According to HSE06-D3(BJ)//r²SCAN+rVV10, H2 adsorbed on methylated amorphous SiO2 (a model of SiOCH), with 2.8 Si-CH3 and 1.4 OH per nm², carrying the product of O-H* + Ru(cymene)(chd) → O-Ru(cymene)(chd·H)* (slab cell with a surface area of 1.45 nm²) (remark: not checked against measurements; one patch of a glass that a learned potential made; the slab may have a lower form) has an adsorption energy of the intact molecule, negative when bound of -0.09 eV.

At the optB88-vdW//r²SCAN+rVV10 level, bis(ethylcyclopentadienyl)ruthenium adsorbed on a full inhibitor layer of HCOOH (bound by HCOOH → CHO2* + ½ H2; 6.7 per nm²), less one molecule per cell, on bare Cu(111) surface (slab cell with a surface area of 1.48 nm²) (remark: not checked against measurements) shows an adsorption energy of the intact molecule, negative when bound of -1.15 eV.

According to rev-vdW-DF2//r²SCAN+rVV10, H2O adsorbed on a full inhibitor layer of benzenethiol (bound by PhSH + OH* → C6H5S* + H2O; 4.2 per nm²) on amorphous HfO2 with 6.7 OH per nm² (1.19 nm² cell) (remark: r2SCAN+rVV10 missed its lab check on layers' densities and losses; one patch of a glass that a learned potential made) has an adsorption energy of the intact molecule, negative when bound of -0.97 eV.

At the rev-vdW-DF2//r²SCAN+rVV10 level, TaCl5 adsorbed on a full inhibitor layer of butanethiol (bound by BuSH → C4H9S* + ½ H2; 5.9 per nm²) on bare Mo(110) surface (slab cell with a surface area of 1.54 nm²) (remark: not checked against measurements) shows an adsorption energy of the intact molecule, negative when bound of -0.64 eV.

According to r²SCAN+rVV10, tricarbonyl(2,3-dimethylbutadiene)ruthenium adsorbed on a full inhibitor layer of butylphosphonic acid (bound by BuPO3H2 → PC4H10O3* + ½ H2; 5.7 per nm²) on bare Ru(0001) surface (slab cell with a surface area of 1.57 nm²) (remark: not checked against measurements; the reference layer relaxed to a lower form) has an adsorption energy of the intact molecule, negative when bound of -0.49 eV.

According to HSE06-D3(BJ)//r²SCAN+rVV10, tetrakis(dimethylamido)titanium adsorbed on a full inhibitor layer of butanethiol (bound by BuSH + OH* → C4H9S* + H2O; 2.7 per nm²), less one molecule per cell, on amorphous TiO$_2$ with 4.1 OH/nm² (slab cell with a surface area of 1.46 nm²) (remark: not checked against measurements; one patch of a glass that a learned potential made) has an adsorption energy of the intact molecule, negative when bound of -1.60 eV.

According to HSE06-D3(BJ)//r²SCAN+rVV10, bis(cyclopentadienyl)ruthenium adsorbed on H/4H-SiC(0001) (one H on every first-layer Si) (slab cell with a surface area of 0.98 nm²) (remark: not checked against measurements; on the hexagonally stacked one of this polytype's two terraces) has an adsorption energy of the intact molecule, negative when bound of -0.54 eV.

At the r²SCAN+rVV10 level, pinacolborane adsorbed on clean TiN(100) (slab cell with a surface area of 1.16 nm²) (remark: not checked against measurements) shows an adsorption energy of the intact molecule, negative when bound of -1.78 eV.

At the rev-vdW-DF2//r²SCAN+rVV10 level, H2O adsorbed on a full inhibitor layer of (dimethylamino)trimethylsilane (bound by SiMe3(NMe2) → SiC5H14N* + ½ H2; 1.8 per nm²) on bare Pt(111) surface (slab cell with a surface area of 1.67 nm²) (remark: r2SCAN+rVV10 missed its lab check on layers' densities and losses) shows an adsorption energy of the intact molecule, negative when bound of -0.30 eV.

According to HSE06-D3(BJ)//r²SCAN+rVV10, MoCl5 adsorbed on a full inhibitor layer of benzenethiol (bound by PhSH + NH2* → C6H5S* + NH3; 3.4 per nm²), less one molecule per cell, on a-Si$_3$N$_4$ surface bearing 4.3 NH$_2$ groups and 4.3 NH groups per nm² (slab cell with a surface area of 1.16 nm²) (remark: not checked against measurements; one patch of a glass that a learned potential made; the slab has a lower form) has an adsorption energy of the intact molecule, negative when bound of -1.45 eV.

At the optB88-vdW//r²SCAN+rVV10 level, WCl5 adsorbed on a full inhibitor layer of acetic acid (bound by AcOH + OH* → C2H3O2* + H2O; 5.4 per nm²), less one molecule per cell, on amorphous Al2O3 with 7.2 OH per nm² (1.11 nm² cell) (remark: not checked against measurements; one patch of a glass that a learned potential made; the reference layer relaxed to a lower form; the slab has a lower form) shows an adsorption energy of the intact molecule, negative when bound of -1.70 eV.

According to r²SCAN+rVV10, HfI4 adsorbed on W native oxide, modeled as a-WO$_3$ with 4.1 OH/nm² (slab cell with a surface area of 1.46 nm²) (remark: not checked against measurements; one patch of a glass that a learned potential made) has an adsorption energy of the intact molecule, negative when bound of -1.28 eV.